Calculated properties

compound, case, theory, excitation energy from the lowest to the next electron configuration found at 2 Å [eV]
isolated system of two neutral germanium atoms, energetically most favorable electronic state identified, scalar-relativistic r²SCAN, 0.54